{"formula": "a-InGaZnO4 model prepared by cooling at 270 K/ps", "case": "O atom (bonded to 1 In, 2 Ga and 1 Zn at 1.91 to 2.15 Å), defect-free, quenched sample 6", "xc": "r2SCAN with semicore states", "remark": "such values missed their lab check; a learned potential made the glass", "¹⁷O C_Q [MHz]": -2.59}
{"formula": "cubic Cu (copper)", "sg": "Fm-3m, no. 225", "case": "Ag_Cu–F_Cu defect pair, 108-site supercell, 4.14 Å apart, on lattice sites 4.37 Å apart, sharing 2 host neighbours", "xc": "r²SCAN", "remark": "this method missed its lab check on indium's pairs in Cu and Ag", "binding energy Eb (positive values indicate an attractive interaction) [eV]": 0.003}
{"formula": "gaseous MgCl(OH)", "case": "name: chloro(hydroxo)magnesium", "xc": "ωB97M-V//ωB97X-D3(BJ)", "Mg(3s) character of the attached electron's orbital at the anion's equilibrium geometry [%]": 59, "Cl(3p) character of the attached electron's orbital at the anion's equilibrium geometry [%]": 5, "O(2p) character of the attached electron's orbital at the anion's equilibrium geometry [%]": 4, "proportion of the additional electron's orbital in the relaxed negative ion not described by the free atoms' occupied shells [%]": 28, "excess-electron orbital RMS radius (optimised anion) [Å]": 2.5}
{"formula": "fcc Ir Σ3(112)[1-10] symmetric tilt GB with Si solute", "case": "substituting for Ir, 2.76 solute atoms per nm²", "xc": "r2SCAN + Landauer transport", "remark": "this method missed its lab check on pure metals' clean boundaries; may not be converged", "added area-specific resistance vs. the undoped boundary [fΩ m²]": 0.135, "Sharvin-corrected specific resistance [fΩ m²]": 0.710, "average reflection probability R [%]": 58.6, "Landauer–Büttiker conductance per unit area [×10¹⁵ S/m²]": 0.8263}
{"formula": "AlN, layered hexagonal, buckling suppressed by constraint, cation-site dopants Ca (12.5%) and Ti (12.5%)", "case": "stress-free, one quasi-random Al36Ca6Ti6N48 cell", "xc": "DFT-LDA", "remark": "the same calculation in HSE06 missed its lab check", "computed Eg (counting any defect levels) [eV]": 0.7}
{"formula": "monoclinic HfO2", "sg": "P21/c", "case": "Ti on Hf's site next to interstitial H, charge 0, spin 1/2, about C1 symmetry, nucleus: Hf with 7 O at 2.05 to 2.25 Å, 3.4 Å from the atom with the most spin", "xc": "PBEsol on HSE06 geometries", "remark": "hardly checked against measurements for such a metal; the isotropic part lacks core polarization", "A_iso(¹⁷⁷Hf) [MHz]": 5.68, "¹⁷⁷Hf dipolar HFC A_dip (A∥ = A_iso + 2A_dip) [MHz]": 0.18}
{"formula": "InAl7N8", "sg": "Cm", "case": "O on N's site, an ordered alloy, on the 4b site with 3 Al + 1 In neighbours at a mean 1.92 Å, with the pure elements as reservoirs", "xc": "r2SCAN with HSE06 band edges", "remark": "not checked against measurements", "energy of defect formation with the Fermi level at the gap centre [eV]": -2.75, "favored charge state for the Fermi level at the gap center [e]": 1}
{"formula": "gaseous NClBr", "case": "name: bromochloronitrogen", "xc": "ωB97M-V//ωB97X-D3(BJ)", "remark": "not checked against measurements; spin-contaminated", "vertical detachment energy of the anion (weakly bound fragments) [eV]": 3.67}
{"formula": "Rh(acac)(CO)2 adsorbed on Rh(111) precovered with 5.1 H per nm²", "case": "1.57 nm² cell, acac: acetylacetonate", "xc": "optB88-vdW//rev-vdW-DF2", "remark": "the same calculation in rev-vdW-DF2 missed its lab check on clean surfaces", "adsorption energy E_ads (negative = bound) [eV]": -3.21, "adsorption energy relative to that on the clean surface (positive = destabilized) [eV]": 0.06}
{"formula": "B-covered Ru(10-11) surface (atomic B adlayer)", "case": "0.93 nm² cell", "xc": "RPBE//rev-vdW-DF2", "E_form per adsorbate (mean, 22.7 nm⁻², reference states BH3(g), H2(g)) [eV]": -1.16, "E_form per adsorbate (mean, 23.8 nm⁻², reference states BH3(g), H2(g)) [eV]": -1.15}
{"formula": "dissociation of HOI into OH and I in the gas phase", "xc": "ωB97M-V//ωB97X-D3(BJ)", "remark": "not checked against measurements", "energy required to break the bond at T = 0 K [eV]": 1.93}
{"formula": "N_O in amorphous In-Ga-Zn-O (In:Ga:Zn = 4:1:1)", "case": "mean over sites, Fermi level at the conduction band minimum, against ½N2 and ½O2", "xc": "r²SCAN", "remark": "a learned potential made the glass; not checked against measurements, and a related check on crystals missed; a single hole may be bound too weakly", "E^f (q = 0) [eV]": 4.71}
{"formula": "antipolar o-HfO2 (Pbca) with 6.25% of cation sites occupied by Ca and 6.25% by Mo", "case": "stress-free, one quasi-random Hf28Ca2Mo2O64 cell", "xc": "DFT-LDA", "remark": "not checked against measurements", "ΔE vs. Pca2_1 [meV per formula unit]": -15.0}
{"formula": "N3≡Si• dangling bond near the Si3N4/GaN polar-face interfaces", "case": "5.1 Å into the amorphous Si3N4 from interface 2, the N face, (000-1), of GaN against Si3N4, total charge 0, reaction: Si• + HF → Si-F + H", "xc": "r²SCAN", "remark": "one path at one site in one model; a higher saddle may be missing; more than one step, with one saddle converged; not checked against measurements", "reverse activation energy [eV]": 0.51}
{"formula": "[Al(C2H3O2)3(H2O)3] dissolved in water", "case": "octahedral, singlet, ligand bound by 3 carboxyl O; ligand, in any protonation state: acetate", "xc": "ωB97M-V/SMD//B3LYP-D4 with 12 explicit outer waters", "total charge on the outer waters from IAO population analysis [e]": 0.05}
{"formula": "cubic Nb (niobium metal)", "sg": "Im-3m, no. 229", "case": "unsupported (111) film with a thickness of 0.67 nm, made, 7 atomic layers, 300 K, current along [1-21]", "xc": "r²SCAN", "remark": "not checked against measurements; magnetic here, unlike the bulk, perhaps spuriously; functionals differ widely on its moments", "ballistic electrical conductance per unit transverse length [G₀/nm]": 4.50, "conductance per unit cross-section in the ballistic limit [×10¹⁵ S/m²]": 0.520, "ballistic conductance per unit area relative to bulk": 0.280, "CRTA conductivity divided by the bulk value at identical τ": 0.145, "percentage of ballistic conductance from the spin channel that dominates transport [%]": 50}
{"formula": "the gas-phase dissociation AlMe3(CO) → AlMe3 + CO", "xc": "PBE0-D3(BJ)//ωB97X-D3(BJ)", "remark": "not checked against measurements", "energy required to break the bond at T = 0 K [eV]": 0.35}
{"formula": "wurtzite AlN containing 27.1 at.% scandium relative to total cations", "case": "(0001) film at +1% biaxial strain, one quasi-random Al35Sc13N48 cell, uniform polarization reversal through the layered hexagonal structure", "xc": "r²SCAN", "remark": "the same calculation in r2SCAN+rVV10 missed its lab check; real films switch at far lower fields", "theoretical intrinsic coercivity from the steepest slope of the polarization-reversal path, forward [MV/cm]": 22.5, "intrinsic Ec from the steepest slope of the path (backward) [MV/cm]": 22.0}
{"formula": "rutile titania", "case": "Mn at an interstitial site", "xc": "HSE", "remark": "a lower state may be missing; a charge may not be stable; a further charge may be stable; this method missed its lab check", "maximum stable charge state, q_max [e]": 7}
{"formula": "α-quartz silicon dioxide", "case": "Nb on the Si site", "xc": "DD-RSH-CAM", "remark": "this method missed its lab check on levels", "zero-phonon line for hole capture in charge state 0 [eV]": 6.48, "reorganization energy for hole capture by the q = 0 defect [eV]": 1.63, "mean phonon energy of the q → q + 1 hole-capture transition with q = 0 [meV]": 101, "lower bound on the Huang–Rhys factor S for hole capture in charge state 0": 16.1, "classical nonradiative hole-trapping barrier (defect charge 0 before capture) [eV]": 3.61, "luminescence band maximum for radiative capture of a hole by the defect with charge 0 [eV]": 4.85}
{"formula": "Al,Ce-codoped polar orthorhombic (Pca2_1) HfO2 with Al on 6.25% and Ce on 3.12% of the cation sites and compensating vacancies on 1.56% of the O sites", "case": "stress-free, one quasi-random Hf29Al2CeO63 cell", "xc": "r2SCAN+rVV10", "remark": "not checked against measurements", "a-axis length [Å]": 5.229, "cell length b [Å]": 5.013, "c [Å]": 5.032}
{"formula": "tetragonal TiAl3 (titanium trialuminide)", "sg": "I4/mmm, no. 139", "case": "Ge diffusing by the vacancy mechanism, on Al's site, paired with a vacancy of Al", "xc": "r²SCAN", "remark": "not checked against measurements; an upper bound; activation energies built on it missed their lab check", "migration barrier within the (001) plane [eV]": 1.11, "upper bound on the barrier to 3D long-range migration, Em [eV]": 1.41, "energy of the highest solute–vacancy exchange transition state above the lowest-energy solute–vacancy pair [eV]": 0.90}
{"formula": "H* + W(CH3)2* → CH4* + W(CH3)* on Si-terminated tetragonal WSi2(112)", "xc": "rev-vdW-DF2", "remark": "a much lower path may exist", "W–C distance in the transition state, breaking bond [Å]": 2.33, "C···H distance in the TS geometry (bond making) [Å]": 1.67, "transition-state imaginary-mode wavenumber with immobile slab atoms, sign dropped [1/cm]": 372, "q_Bader(ads) at the TS [e]": -0.24, "change in forward activation energy on including zero-point energy [eV]": 0.00}
{"formula": "aqueous complexation reaction [V(H2O)6]³⁺ + Cl⁻ = [VCl(H2O)5]²⁺ + H2O", "xc": "ωB97M-V/SMD//B3LYP-D4 with 12 explicit outer waters", "remark": "this method missed its lab check; the method's mean absolute error on like measurements is 1.8 log units", "log10 of the stability constant at 25 °C": -1.9, "standard Gibbs free energy of reaction at 25 °C [kJ/mol]": 10.6}
{"formula": "elementary step Mo(CH2CHCH2)(CO)* + * → Mo(CH2CHCH2)* + CO* on Mo(110)", "xc": "rev-vdW-DF2", "Mo–C distance in the transition state, breaking bond [Å]": 2.81, "transition-state imaginary-mode wavenumber with immobile slab atoms, sign dropped [1/cm]": 44, "q_Bader(ads) at the TS [e]": -1.42, "change in forward activation energy on including zero-point energy [eV]": -0.01}
{"formula": "gas-phase reaction Al(acnac)3 → Al(acnac)2 + acnac", "case": "acnac: 4-methylamino-3-penten-2-onato", "xc": "a collision-limit estimate on ωB97M-V//PBE0-D3(BJ)", "remark": "not checked against measurements; the program warned about an electronic state", "upper-limit estimate of log10(k∞ / s⁻¹) at T = 200 °C": -25.8, "upper-limit estimate of log10(k∞ / s⁻¹) at T = 300 °C": -17.4, "upper-limit estimate of log10(k∞ / s⁻¹) at T = 400 °C": -11.6}
{"formula": "Si(110), with one H on each top Si atom", "case": "AsH3 adsorbed, 1.25 nm² cell", "xc": "r2SCAN+rVV10", "supercell dipole moment change due to adsorption, positive when the positive end points to the vacuum [e Å]": 0.04, "ΔZPE for adsorption [eV]": 0.02, "adsorption entropy from harmonic vibrational frequencies at 250 °C and 1 bar [J/(mol K)]": -108}
{"formula": "Co", "sg": "Fm-3m", "case": "C migration by the interstitial mechanism, ferromagnetic, under 1 bar each of CH4 and H2, as if the solution stayed dilute and no compound formed", "xc": "PBEsol + harmonic transition-state theory on rescaled RPBE geometries and vibrations", "remark": "the same calculation in RPBE missed its lab check on diffusivities", "log10 permeability in atoms/(m·s) at 100 °C": -13.9, "log10 permeability in atoms/(m·s) at 400 °C": 5.0}
{"formula": "amorphous In2O3", "case": "In atom (bonded to 6 O; 3.37 Å from the defect) at interstitial H (charge +1; as a hydroxyl; nearest metals In at 2.7 Å, In at 2.7 Å, In at 2.7 Å, In at 2.8 Å and In at 2.9 Å)", "xc": "r²SCAN", "remark": "such values missed their lab check, which had only other elements; a learned potential made the glass", "QCC C_Q for In-115 [MHz]": -277, "electric field gradient asymmetry parameter": 0.67}
{"formula": "wurtzite AlN alloyed with Zn and Ti at 12.5% and 12.5% of the cation sites, respectively", "case": "stress-free, one quasi-random Al36Zn6Ti6N48 cell, lowest unconstrained path found for polarization reversal in 48 formula units", "xc": "HSE06 on r2SCAN+rVV10 geometries", "computed Eg (at the transition state) [eV]": 2.5}
{"formula": "Ge(OH)3-NHGe(OH)3 + HCl reaction in water (Ge–N cleavage, cluster model of an oxidized Ge nitride surface)", "case": "3 further explicit waters, etchant at 1 mol/L, its parts already together, associative path", "xc": "PBE0-D3(BJ)/SMD//B3LYP-D4", "remark": "this method missed its lab check", "activation free energy at 25 °C (largest rise from the reactants or any earlier minimum) [kJ/mol]": 30.8, "lg(k/s⁻¹) per bond from Eyring theory at 25 °C and c(preassociated etchant) = 1 mol/L": 7.4}
{"formula": "an isolated pair of neutral B and Cl atoms", "case": "lowest electronic state found, relative to the separate atoms", "xc": "scalar-relativistic CCSD(T)", "remark": "not checked against measurements", "interaction energy ΔE_int at 0.3 Å [eV]": 924.1, "interaction energy ΔE_int at 0.35 Å [eV]": 642.8, "interaction energy ΔE_int at 0.4 Å [eV]": 459.0, "interaction energy ΔE_int at 0.45 Å [eV]": 336.9, "interaction energy ΔE_int at 0.5 Å [eV]": 254.2, "interaction energy ΔE_int at 0.6 Å [eV]": 156.5}